First-principles data

Compound & Symmetry & System & Method & Result & measured \\
\hline
Sc6In2B & Fm-3m & - & r2SCAN meta-GGA & density 4.35 g/cm³; ΔE vs. competing phases -8 meV atom⁻¹; E$_{coh}$ 4.40 eV atom⁻¹; electronic density of states at the Fermi level N(E$_{F}$) 0.74 per eV per atom & - \\
Tb3Zn2Ga & P-3m1 & - & r2SCAN meta-GGA & density 8.25 g/cm³; ΔE vs. competing phases 15 meV atom⁻¹; electronic density of states at the Fermi level N(E$_{F}$) 0.88 per eV per atom & - \\
tantalum hemicarbide & Fd$\bar{3}$m & spin-paired calculation & r2SCAN meta-GGA & density 14.92 g/cm³; E$_{coh}$ 8.35 eV atom⁻¹; electronic density of states at the Fermi level N(E$_{F}$) 1.046 per eV per atom & Ta2C (P-3m1): density = 15 g/cm³; Ta2C (hexagonal): cohesive energy = 8.58 eV per atom (atomization energy from thermochemical data at 298 K) \\
Ni9AlGe2 & P4/mmm & - & r2SCAN meta-GGA & density 8.81 g/cm³; ΔE vs. competing phases 0 meV atom⁻¹; E$_{coh}$ 4.74 eV atom⁻¹; electronic density of states at the Fermi level N(E$_{F}$) 0.58 per eV per atom & - \\